Li₂ThO₃ [C2/c] by hybrid DFT (HSE06) => calculated direct band gap 5.15 eV
ZnPt(CN)₄ [P4₂/mcm] by hybrid DFT (HSE06) => calculated direct band gap 5.58 eV
K₃MoO₄F [R3m] by hybrid DFT (HSE06) => calculated direct band gap 6.18 eV
KCaBi [P4/nmm] by hybrid DFT (HSE06) => calculated direct band gap 1.57 eV
CsLi₂Cl₃ [Immm] by hybrid DFT (HSE06) => calculated direct band gap 6.74 eV
wurtzite MnO [P63mc] by PBE+U => calculated direct band gap 1.10 eV
YHSe [P4/nmm] by hybrid DFT (HSE06) => calculated direct band gap 0.78 eV
Sr₂ZnO₃ [P4₂/mcm] by DFT (r2SCAN) => calculated direct band gap 1.33 eV
RbCoO₂ [I4̄2d] by DFT (r2SCAN) => calculated direct band gap 0.25 eV
Y₂Mn₂O₃Se₂ [I4/mmm] by DFT (r2SCAN) => calculated direct band gap 1.35 eV
Ba₂SrAlO₄F [P4/nmm] by hybrid DFT (HSE06) => calculated direct band gap 4.22 eV
K₆CrMoO₇F₄ [P3m1] by hybrid DFT (HSE06) => calculated direct band gap 4.65 eV